SnSb2S2Te2, two-dimensional structure, both in-plane lattice constants changed by -0.5%; PET-OMAD-S (machine-learned potential); energy relative to the unstrained cell 0.202 meV/atom; mean in-plane stress, positive in tension -0.334 N/m
ordered InSb0.25As0.75 [P3m1], under biaxial strain of +1.6% in the (0001) plane, other dimensions fixed; SevenNet-l3i5 (machine-learned potential); energy relative to the unstrained cell 5.089 meV/atom; mean in-plane stress, positive in tension 1.575 GPa
monoclinic Ga2O3, biaxial ε∥ = +3%, (100) plane; GFN1-xTB (tight binding); energy relative to the unstrained cell 6.515 meV/atom; mean in-plane stress, positive in tension 2.530 GPa
Ge2Sb2Te5 [Cm], -2% biaxial strain in the (001) plane; PBEsol; energy relative to the unstrained cell 8.420 meV/atom; mean in-plane stress, positive in tension -2.313 GPa
C14 Laves phase TiFe2 [P63/mmc], +2% biaxial strain in the (11-20) plane, other dimensions held; EAM (force field); energy relative to the unstrained cell 13.72 meV/atom; mean in-plane stress, positive in tension 7.943 GPa
HgMgSeTe [R3m], -1.5% uniaxial strain parallel to [1-100]; PBEsol; energy relative to the unstrained cell 0.874 meV/atom; uniaxial stress, positive in tension -0.597 GPa
Hf2SrBaO6 [P4/mmm], biaxial ε∥ = +1.5%, (001) plane; PBEsol (remark: doubtful); energy relative to the unstrained cell 7.275 meV/atom
AlGaAsSb [P3m1], +1.6% uniaxial strain parallel to [0001]; LDA; energy relative to the unstrained cell 2.550 meV/atom; uniaxial stress, positive in tension 2.011 GPa
Al2NbCs3C3 [P-62m], applied [1-100]–[11-20] shear of +6.75%; SevenNet-l3i5 (machine-learned potential); energy relative to the unstrained cell 10.72 meV/atom; shear stress 2.257 GPa
Mo2WSi6 [C222], biaxial ε∥ = -1%, (010) plane; PET-OMat-S (machine-learned potential); energy relative to the unstrained cell 4.011 meV/atom; mean in-plane stress, positive in tension -4.756 GPa
ordered Ge1.5Si1.5N4 [R3], biaxial ε∥ = -2.4%, (0001) plane; PBE (remark: doubtful); energy relative to the unstrained cell 20.47 meV/atom
YScAlN3 [P3m1], -0.8% biaxial strain in the (10-10) plane; PET-MAD-S 1.6 (machine-learned potential); energy relative to the unstrained cell 1.692 meV/atom; mean in-plane stress, positive in tension -3.124 GPa
Cd8S3Te5 [P3m1], -1% uniaxial strain along [0001]; PET-OMat-S (machine-learned potential); energy relative to the unstrained cell 0.518 meV/atom; uniaxial stress, positive in tension -0.513 GPa
Ti2SrBaO6 [Fm-3m], biaxial ε∥ = -1.2%, (001) plane; rigid-ion Morse (force field); energy relative to the unstrained cell 2.678 meV/atom; mean in-plane stress, positive in tension -2.923 GPa
CaF2-type Ga2Pt, under biaxial strain of +1.6% in the (001) plane, other dimensions fixed; SevenNet-0 (machine-learned potential); energy relative to the unstrained cell 5.096 meV/atom; mean in-plane stress, positive in tension 2.852 GPa
ordered Ta0.25Nb0.75Co2 [R3m], biaxial ε∥ = -2%, (0001) plane; PBE (remark: doubtful); energy relative to the unstrained cell 15.79 meV/atom
ordered W0.5Mo0.5S2, two-dimensional structure, both in-plane lattice constants changed by +2%; r2SCAN; energy relative to the unstrained cell 12.21 meV/atom; mean in-plane stress, positive in tension 3.392 N/m
MoSTe [R3m], +1.5% biaxial strain in the (0001) plane; PET-OMAD-S+D3(BJ) (machine-learned potential); energy relative to the unstrained cell 6.434 meV/atom; mean in-plane stress, positive in tension 3.367 GPa
ZnNa2Ge [Cmcm], applied [010]–[100] shear of +2.4%; PET-MAD-S 1.6 (machine-learned potential); energy relative to the unstrained cell 0.414 meV/atom; shear stress 0.250 GPa
Al3GaBi4 [P-43m], -1% biaxial strain in the (001) plane; PBE; energy relative to the unstrained cell 1.134 meV/atom; mean in-plane stress, positive in tension -0.581 GPa
ordered HgS0.5Se0.5 [P-4m2], biaxial ε∥ = +1%, (001) plane; PBEsol+D3; energy relative to the unstrained cell 0.500 meV/atom; mean in-plane stress, positive in tension 0.335 GPa
GeSi15 [Amm2], -0.8% biaxial strain in the (010) plane; PET-OMAD-S (machine-learned potential); energy relative to the unstrained cell 1.429 meV/atom; mean in-plane stress, positive in tension -1.421 GPa
SnTiBa2O6 [Pmm2], biaxial ε∥ = +1%, (010) plane; PBE; energy relative to the unstrained cell 1.777 meV/atom; mean in-plane stress, positive in tension 2.191 GPa
alpha-AlF3, biaxial ε∥ = +2%, (0001) plane; PBEsol; energy relative to the unstrained cell 1.460 meV/atom
SnGe7Si4 [P3m1], +3% biaxial strain in the (0001) plane, other dimensions held; PBEsol; energy relative to the unstrained cell 20.96 meV/atom; mean in-plane stress, positive in tension 4.717 GPa
InAlGa2O6 [Cm], +2.4% uniaxial strain along [100]; SevenNet-l3i5 (machine-learned potential); energy relative to the unstrained cell 9.643 meV/atom; uniaxial stress, positive in tension 1.548 GPa
SnSi3 [P3m1], +1.2% uniaxial strain along [1-100]; PET-MAD-S 1.6 (machine-learned potential); energy relative to the unstrained cell 1.060 meV/atom; uniaxial stress, positive in tension 1.238 GPa
AlGa2In2As5 [Imm2], biaxial ε∥ = +2.4%, (001) plane; PBEsol; energy relative to the unstrained cell 7.728 meV/atom; mean in-plane stress, positive in tension 2.052 GPa
Sn2HfGeO8 [Pmmm], biaxial ε∥ = -0.8%, (100) plane; PBEsol; energy relative to the unstrained cell 1.544 meV/atom; mean in-plane stress, positive in tension -2.684 GPa
Ti3SrBa2O9 [Pmm2], -0.5% uniaxial strain parallel to [100]; r2SCAN; energy relative to the unstrained cell 0.270 meV/atom; uniaxial stress, positive in tension -1.255 GPa
NbAlPb2O6 [P4/mmm], biaxial ε∥ = +2.4%, (110) plane; MACE-MPA-0 (machine-learned potential); energy relative to the unstrained cell 13.29 meV/atom; mean in-plane stress, positive in tension 6.712 GPa
ordered PbS0.5Se0.5 [R-3m], biaxial ε∥ = -1.2%, (10-10) plane; PET-OMAD-S (machine-learned potential); energy relative to the unstrained cell 1.538 meV/atom; mean in-plane stress, positive in tension -0.771 GPa